Q: What does r²SCAN give for Nd$_{2}$ThC$_{3}$ in P$\bar{3}$m1, trigonal (remark: 4f moments left out)?
A: The net moment is 0.29 μB/atom.

Q: What does r²SCAN+rVV10 give for CuTe2I in P21/c?
A: The hole mass in the heaviest direction is 4.44 mₑ, the holes' distance to the next band at their edge is 0.05 eV, the electrons' least distance to the next band, among the states near their edge is 0.05 eV, the holes' least distance to the next band, among the states near their edge is 0.00 eV and the mean hole mass within the layers is 2.45 mₑ.

Task: estimate the linear response in PBEsol result for Zr$_{4}$Ga$_{3}$Ge in Pmm2, orthorhombic.
Answer: electron-phonon coupling λ 0.26

Task: estimate the r²SCAN result for a TaNiAs$_{2}$(101) slab in Pnma, orthorhombic (alternative termination, non-spin-polarized).
Answer: work function 4.44 eV